quartz (SiO2) in P3221, zirconium-carbon pair (Zr_Si–C_O), charge +1, spin 1/2, about C1 symmetry, nucleus: Si with 4 O at 1.59 to 1.65 Å, 2.73 Å from the atom with the most spin by HSE06 hybrid DFT (remark: a lower, rearranged state exists; the isotropic part lacks core polarization) => weakest principal silicon-29 hyperfine coupling -2.11 MHz, middle principal silicon-29 HFC value by magnitude -2.58 MHz, largest-magnitude principal value of the ²⁹Si hyperfine tensor -6.58 MHz
4H-SiC, sulfur-beryllium pair (S_C–Be_Si), 4H polytype, charge +1, spin 1/2, on the hexagonal site of Si and the quasi-cubic site of C, about C1 symmetry, nucleus: Si with 4 C at 1.87 to 1.90 Å, 1.87 Å from the atom with the most spin by HSE06 hybrid DFT (remark: the isotropic part lacks core polarization) => weakest principal silicon-29 hyperfine coupling 23.6 MHz, middle principal silicon-29 HFC value by magnitude 27.7 MHz, largest-magnitude principal value of the ²⁹Si hyperfine tensor 29.6 MHz
diamond cubic Si in Fd-3m, C on Si's site next to In on Si's site, charge 0, spin 1/2, about Cs symmetry, nucleus: Si with 4 Si at 2.36 Å, 3.78 Å from the atom with the most spin, mean of 2 alike, the higher in isotropic coupling's size of 2 such by HSE06 hybrid DFT (remark: the cell is far too small for this state; the isotropic part lacks core polarization) => weakest principal silicon-29 hyperfine coupling 0.17 MHz, middle principal silicon-29 HFC value by magnitude -0.25 MHz, largest-magnitude principal value of the ²⁹Si hyperfine tensor -11.6 MHz
β-Ga2O3, titanium-silicon pair (Ti_Ga–Si_Ga), charge +1, spin 1/2, on the Ga site with 4 O at a mean 1.84 Å and the Ga site with 6 O at a mean 2.00 Å, about Cs symmetry, nucleus: Si with 4 O at 1.64 to 1.65 Å, part of the defect, 3.31 Å from the atom with the most spin by HSE06 hybrid DFT (remark: the isotropic part lacks core polarization) => weakest principal silicon-29 hyperfine coupling -0.02 MHz, middle principal silicon-29 HFC value by magnitude 0.07 MHz, largest-magnitude principal value of the ²⁹Si hyperfine tensor -1.19 MHz
β-Si3N4, selenium replacing nitrogen (Se_N), charge -2, spin 1/2, on the N site with 3 Si at a mean 1.74 Å, about C1 symmetry, nucleus: Si with 4 N at 1.69 to 1.75 Å, 5.53 Å from the atom with the most spin by HSE06 hybrid DFT (remark: this charge is never the stable one; the isotropic part lacks core polarization) => weakest principal silicon-29 hyperfine coupling -18.2 MHz, middle principal silicon-29 HFC value by magnitude -18.4 MHz, largest-magnitude principal value of the ²⁹Si hyperfine tensor -21.3 MHz
Si2N2O in Cmc21, nickel replacing silicon (Ni_Si), charge -2, spin 1, about C1 symmetry, nucleus: Si with 1 O at 1.65 Å and 3 N at 1.65 to 1.76 Å, 2.99 Å from the atom with the most spin by HSE06 hybrid DFT (remark: the isotropic part lacks core polarization) => weakest principal silicon-29 hyperfine coupling 1.84 MHz, middle principal silicon-29 HFC value by magnitude 2.81 MHz, largest-magnitude principal value of the ²⁹Si hyperfine tensor 3.44 MHz
zinc-blende Si0.5Ge0.5, zinc replacing silicon (Zn_Si), an ordered alloy, charge -1, spin 1/2, about Cs symmetry, nucleus: Si with 4 Ge at 2.40 Å, 6.02 Å from the atom with the most spin, mean of 2 alike by HSE06 hybrid DFT (remark: probably depends on the cell's size; the isotropic part lacks core polarization) => weakest principal silicon-29 hyperfine coupling -1.69 MHz, middle principal silicon-29 HFC value by magnitude -2.05 MHz, largest-magnitude principal value of the ²⁹Si hyperfine tensor -7.49 MHz
rutile GeO2, silicon-aluminum pair (Si_Ge–Al_Ge), charge 0, spin 1/2, about Cs symmetry, nucleus: Si with 6 O at 1.75 to 1.94 Å, part of the defect, 1.94 Å from the atom with the most spin by HSE06 hybrid DFT (remark: the isotropic part lacks core polarization) => weakest principal silicon-29 hyperfine coupling 14.0 MHz, middle principal silicon-29 HFC value by magnitude 15.0 MHz, largest-magnitude principal value of the ²⁹Si hyperfine tensor 15.1 MHz
HfSiO4 in I41/amd, N on O's site next to Si on Hf's site, charge 0, spin 1/2, about Cs symmetry, nucleus: Si with 5 O at 1.80 to 2.00 Å, 1 N at 1.93 Å and 1 Si at 2.61 Å, part of the defect, 1.93 Å from the atom with the most spin by HSE06 hybrid DFT (remark: the isotropic part lacks core polarization) => weakest principal silicon-29 hyperfine coupling 42.4 MHz, middle principal silicon-29 HFC value by magnitude 43.2 MHz, largest-magnitude principal value of the ²⁹Si hyperfine tensor 46.1 MHz
AlN, vacancy-silicon pair (V_Al–Si_Al), charge -1, spin 1/2, about C1 symmetry, nucleus: Si with 4 N at 1.68 to 1.81 Å, part of the defect, 5.02 Å from the atom with the most spin by HSE06 hybrid DFT (remark: the isotropic part lacks core polarization) => weakest principal silicon-29 hyperfine coupling -0.18 MHz, middle principal silicon-29 HFC value by magnitude -0.24 MHz, largest-magnitude principal value of the ²⁹Si hyperfine tensor -0.66 MHz